DFT results

adsorbed palladium cluster of 6 atoms on clean α-Al2O3(0001), lowest-energy non-flat-lying structure | r²SCAN+rVV10 | shortest Pd-Pd bond length in the cluster: 2.52 Å | shortest adsorbate–O(surface) distance: 2.15 Å | net Bader charge of the cluster: -0.35 e | net Hirshfeld spin moment of the cluster: 1.8 μB | cluster adhesion energy referenced to the unrelaxed gas-phase cluster in its supported shape (positive means bound): 5.32 eV
a 6-atom Pd cluster on α-cristobalite SiO2(101) with 4.9 single silanols per nm², lowest heaped or upright form | r²SCAN+rVV10 (remark: may include a change of the surface itself) | shortest Pd-Pd bond length in the cluster: 2.53 Å | shortest adsorbate–H(surface) distance: 2.29 Å | net Bader charge of the cluster: 0.07 e | net Hirshfeld spin moment of the cluster: 2.0 μB | cluster adhesion energy referenced to the unrelaxed gas-phase cluster in its supported shape (positive means bound): 1.92 eV
3-atom Pd cluster on Ru(0001), with a full layer of H in fcc hollows, putative global minimum, including any reaction with the surface | r²SCAN+rVV10 (remark: it reacts with the surface, and a lower structure may well be missing) | shortest Pd-Pd bond length in the cluster: 2.70 Å | shortest adsorbate–H(surface) distance: 1.86 Å | net Bader charge of the cluster: 0.12 e | net Hirshfeld spin moment of the cluster: 0.0 μB | cluster adhesion energy referenced to the unrelaxed gas-phase cluster in its supported shape (positive means bound): 8.02 eV
5-atom palladium cluster on the bare (001) face of β-Mo2N, lowest-energy non-flat-lying structure | DFT-PBEsol | shortest Pd-Pd bond length in the cluster: 2.53 Å | shortest adsorbate–N(surface) distance: 2.02 Å | net Bader charge of the cluster: -1.21 e | net Hirshfeld spin moment of the cluster: 0.0 μB | cluster adhesion energy referenced to the unrelaxed gas-phase cluster in its supported shape (positive means bound): 10.94 eV
a 5-atom Pd cluster on monolayer MoS2, lowest flat-lying form | r²SCAN+rVV10 | shortest Pd-Pd bond length in the cluster: 2.85 Å | shortest adsorbate–S(surface) distance: 2.23 Å | net Bader charge of the cluster: 0.63 e | net Hirshfeld spin moment of the cluster: 0.0 μB | cluster adhesion energy referenced to the unrelaxed gas-phase cluster in its supported shape (positive means bound): 7.59 eV